Simulation summary

Compound	Symmetry	Case	Theory	Remark	Result
Co6GeSiTa	P-6	AFM, alternating (0001) planes	LDA	-	DOS within ~0.2 eV of EF 1.234 states/eV per atom; largest on-site spin moment 0.005 Bohr magnetons
ordered HgS0.5Se0.5	Cm	with the lattice vectors of Cd2SSe	r²SCAN	-	theoretical band-gap energy 0.00 eV
BiGaSe2Te	P3m1	-	r²SCAN	doubtful: it includes the strain energy of another functional's geometry	E_f -0.34 eV/atom
Co6Fe2NiSi3	I4/mmm	[100] axis strained uniaxially by -1%	MACE-MPA-0 (machine-learned potential)	-	total energy per atom referenced to zero strain 0.581 meV atom⁻¹; σ (uniaxial, tension positive) -1.602 GPa
CsAu3S2	P-3m1	-	PBE	-	E_f -0.52 eV/atom
ordered Ga0.5Al0.5N	P3m1	biaxial ε∥ = +1%, (0001) plane	PBEsol	-	total energy per atom referenced to zero strain 2.772 meV atom⁻¹; average in-plane stress (tensile positive) 4.270 GPa
Sn4Si4C5Ge3	Pm	-2.25% biaxial strain in the (100) plane, other dimensions held	r²SCAN+rVV10	-	DOS within ~0.4 eV of EF 0.127 states/eV per atom
ordered Si2.5Ge0.5N4	Pm	-	HSE06	-	theoretical lowest direct band-gap energy E_dir 5.633 eV
aluminum(III) oxide	R-3	uniaxial ε_[0001] = +2%, ε⊥ = 0	PBE+D3(BJ)	-	CBM effective mass 0.38 m_0
Al2As3In2P	R3m	-	LDA	-	hole eff. mass (directional harmonic avg.) 0.152 m_0
Br3Cs2Ge2I3	Cm	-	LAK	doubtful: it includes the strain energy of another functional's geometry	E_f -1.19 eV/atom
Hf2O8SiTi	I-4m2	[110], [001] shear strain component = +3.6%	PBEsol	-	CBM effective mass 1.69 m_0